r2SCAN meta-GGA predicts that a (100) film of CoPt2Ni4 (about 8 Å thick (on the ordered crystal's own axes), with Au for the outermost Pt) (remark: doubtful: the cell isn't fully relaxed) has a density of electronic states g(E) within roughly 0.2 eV on either side of the Fermi level of 1.106 states/eV per atom, a spin polarization near E_F of -72.15 % and a largest single-site spin moment (m_max) of 2.059 μB.

HSE06 hybrid DFT predicts that AsGa6P4Sb in Pm has a calculated widest band gap in the vicinity of the Fermi level of 1.154 eV and a calculated E_LUMO − E_HOMO of 1.154 eV.